DFT results

formula & space group & system & functional & remark & result \\
\hline
ordered ZnS$_{0.6}$Se$_{0.4}$ & Immm & - & PBEsol & - & volume 17 Å³/atom \\
Li$_2$CeN$_2$ & P$\bar{3}$m1 & (10$\bar{1}$1) surface plane, 5.4 Å slab & N12 & - & E$_{vac}$ − E$_{CBM}$ 1.9 eV \\
Pd$_3$Se & Cmcm & - & PET-OMat-S (machine-learned potential) & - & isotropic shear modulus μ (Hill approximation) 28.50 GPa; VRH Young's modulus 78.57 GPa; Poisson's ratio ν$_H$ in the Hill approximation 0.378; polycrystalline P-wave velocity 3.873 km/s; polycrystalline shear wave velocity 1.714 km/s; Debye temperature Θ$_D$ from the average sound velocity 223.8 K \\
KCrS2 & R3m & Sn substituting for Cr, 1 in 7 & PBEsol+DMFT & - & largest long-lived d-shell local moment in the paramagnetic state 3.127 μ_B; largest instantaneous d-shell magnetic moment 3.335 μ_B \\
Mg$_2$CuInSe$_4$ & Cm & Hf incorporated on the In sublattice, site fraction 1/6 & r2SCAN & doubtful & energy of substitution -0.5 eV \\
Mg2C & Fm-3m & - & PBEsol & - & volume 13 Å³/atom \\
Mg$_4$La$_5$Al & P4/mmm & (110) surface plane, 10.9 Å slab & r2SCAN & - & E$_{vac}$ − E$_F$ 3.1 eV \\
V$_4$InAlC$_2$ & P$\bar{6}$m2 & - & PBEsol & - & near-Fermi-level density of states (DOS, window half-width ≈ 0.4 eV) 0.600 states/eV per atom \\
HfV$_2$SnS$_8$ & Pm & atomically thin sheet, 1 ML & HISS & - & largest local spin magnetic moment μ$_{spin}$ 1.106 μ_B \\
ordered Y2Te0.5S0.5Se2 & Cm & - & PBEsol & - & ΔE$_f$ -1.9 eV per atom \\
Pt$_2$AuCuPd$_4$ & I4/mmm & - & PET-OMAD-S (machine-learned potential) & - & Debye temperature Θ$_D$ from the average sound velocity 258.8 K \\
Pd$_2$Au$_2$Ag$_3$ & C2/m & (001) surface plane, 12.5 Å slab & HISS & - & near-Fermi-level density of states (DOS, window half-width ≈ 0.2 eV) 0.200 states/eV per atom \\